Simulation summary

Compound & Symmetry & Theory & Remark & Formation energy referenced to the Fm$\bar{3}$m phases of Cs$_3$ScF$_6$ and Rb$_3$ScF$_6$ [meV atom⁻¹] \\
\hline
CsRb$_2$ScF$_6$ & Fm$\bar{3}$m & rSCAN & doubtful: it includes the strain energy of another functional's geometry & 52.95 \\